Computed values

When neutral V_W in N3 Ta2 W1 (P-6m2) (24-atom supercell) is calculated with r²SCAN, the average outward displacement of the defect's nearest neighbors is 0.052 angstrom and the max. displacement of host atoms is 0.102 angstrom. When Cd1 S1(11-20) surface (R3m) (6.2 Å thick) is calculated with N12-SX, the computed direct band gap is 2.995 eV. When bulk Cd1 S1 (P63mc) is measured, the band gap is 2.4 eV (bulk). We ran SG4 on P substituting for S (site 2 of 2) in In7GaSe6S2 (Pm) (1 in 4) (remark: doubtful: it includes the strain energy of another functional's geometry) and found that its ΔE_sub is 1.86 eV. When ordered ScTe0.5Se0.5 (P4/mmm) is calculated with LDA (remark: doubtful: it includes the strain energy of another functional's geometry), the enthalpy of mixing ΔH_mix from the Fm-3m end members ScSe and ScTe is 64.18 meV atom⁻¹.